PBEsol at r²SCAN's lattice run on monoclinic ZrO2, H interstitial paired with Mg incorporated on the Zr sublattice (H_i–Mg_Zr), charge -1, C1 symmetry, local vibrational mode: the 2nd highest of 2, a bend or wag of H across its bond to O finished: ν_harm = 1146 cm-1
r2SCAN run on alpha-Al2O3, C incorporated on the Al sublattice (C_Al), charge -1, C3 symmetry, local vibrational mode: the only one found about its light atoms (remark: its lab check passed, but had no case like this; further local modes may be missing) finished: ν_harm = 976 cm-1, harmonic frequency with ¹³C substituted for ¹²C at the defect C atom = 948 cm-1
r²SCAN+rVV10 run on α-cristobalite SiO2(101) surface with 4.9 single silanol groups per nm², band of the antisymmetric Si-C stretch of CH3 bonded to Si (mixed with the skeletal bend at Si bonded to two C, Cl and O; rock of CH3 bonded to Si; one mode per cell) at the reacting site after the step O-H* + SiMe3Cl → O-SiMe2Cl* + CH4, A_cell = 1.6 nm² (remark: such values missed their lab check in r2SCAN+rVV10; the product may have lower forms) finished: ν̃_harm = 821 cm-1, harmonic freq. (deuterated, H → D) = 740 cm-1
r2SCAN run on 4H-SiC [P63mc], C on Si's site next to Si on C's site, 4H polytype, charge 0, Cs symmetry, local vibrational mode: the 3rd highest of 4, in a phonon gap (remark: its lab check passed, but had no case like this) finished: ν_harm = 707 cm-1, harmonic frequency with ¹³C substituted for ¹²C at the defect C atom = 704 cm-1
rev-vdW-DF2 run on Si(100)-(2×1), with one H on each dimer atom, band of the rock of CH3 bonded to Si (the highest in wavenumber of 3 such; 3 modes per cell) at the reacting site after the step Si-H* + SiMe3(NMe2) → Si-SiMe3* + HNMe2, 1.2 nm² cell (remark: the product may have lower forms) finished: harmonic freq. (intensity-weighted avg.) = 827 cm-1
PBEsol run on m-HfO2(-111) surface without adsorbates, band of the skeletal bend at N bonded to two C and two Hf (mixed with the antisymmetric Hf-N stretch of N bonded to two C and two Hf; skeletal bend at Hf bonded to N and six O; the lower in wavenumber of 2 such; one mode per cell) at the reacting site after the step SiMe3(NMe2) → SiMe3* + NMe2*, A_cell = 1.3 nm² (remark: such values missed their lab check in r2SCAN+rVV10; the product may have lower forms; less sure, as it couples to atoms that were held) finished: ν̃_harm = 364 cm-1
PBEsol run on β-Si3N4(0001) with 6.0 NH2 and 6.0 NH per nm², band of the skeletal bend at N bonded to two C and Hf (mixed with the skeletal bend at Hf bonded to five N; 3 modes per cell) at the reacting site after the step N-H* + Hf(NEtMe)4 → N-Hf(NEtMe)3* + HNEtMe, 1.5 nm² cell (remark: such values missed their lab check in r2SCAN+rVV10; the product may have lower forms) finished: harmonic freq. (intensity-weighted avg.) = 413 cm-1
PBEsol run on hydroxyl-terminated bixbyite In2O3(111) with 3.4 bridging OH groups per square nanometer, band of the antisymmetric C-H stretch of CH3 bonded to Si (6 modes per cell) at the reacting site after the step O-H* + SiMe3(NMe2) → O-SiMe3* + HNMe2, A_cell = 1.8 nm² (remark: such values missed their lab check in r2SCAN+rVV10; the product may have lower forms) finished: harmonic freq. (intensity-weighted avg.) = 3020 cm-1
rev-vdW-DF2 run on bare AlN(10-10), band of the Mo-N stretch of N bonded to two Al and Mo (one mode per cell) at the reacting site after the step MoO2Cl2 → MoO2Cl* + Cl*, 0.9 nm² cell (remark: the product may have lower forms) finished: ν̃_harm = 883 cm-1
r2SCAN run on cubic Sc2O3 [Ia-3], interstitial H, charge +1, C1 symmetry, local vibrational mode: the 3rd highest of 3, a bend or wag of H across its bond to O finished: ν_harm = 880 cm-1
r²SCAN+rVV10 run on diamond(111), with one H on each top C atom, band of the antisymmetric deformation of CH3 bonded to Si (6 modes per cell) at the reacting site after the step C-H* + SiMe3(NMe2) → C-SiMe3* + HNMe2, 0.9 nm² cell (remark: the product may have lower forms) finished: harmonic freq. (intensity-weighted avg.) = 1457 cm-1, harmonic freq. (deuterated, H → D) = 1051 cm-1
HSE06 at r²SCAN's lattice run on wurtzite GaN [P63mc], interstitial N, charge +1, Cs symmetry, local vibrational mode: the 2nd highest of 2, in a phonon gap (remark: its lab check passed, but had no case like this) finished: ν_harm = 401 cm-1
PBEsol run on (2×1)-reconstructed Ge(100) surface with each dimer capped by one SH and one H and all SH on the same side of the row, band of the torsion of SH bonded to Ge (one mode per cell), A_cell = 1.3 nm² finished: ν̃_harm = 350 cm-1
rev-vdW-DF2 run on hydroxylated tetragonal SrTiO3(001), SrO-ended, with 3.3 OH that bridge two Sr and 3.3 lattice OH per nm², band of the O-H stretch of hydrogen-bonded OH bonded to two Sr and Ti (4 modes per cell), A_cell = 1.2 nm² (remark: such values missed their lab check in r2SCAN+rVV10; the real surface's full reconstruction is left out) finished: harmonic freq. (intensity-weighted avg.) = 2685 cm-1
r²SCAN+rVV10 run on Cu(111) (clean), gain peak (mostly the C-C stretch of CH bonded to two C) in the infrared difference spectrum (after less before, reacting groups only, field normal to the surface, 20 cm-1 line width) of the step aniline → NHPh* + H* (aniline dissociates at a bond to H), A_cell = 0.9 nm² (remark: such values missed their lab check in r2SCAN+rVV10; the product may have lower forms) finished: ν̃_harm = 1597 cm-1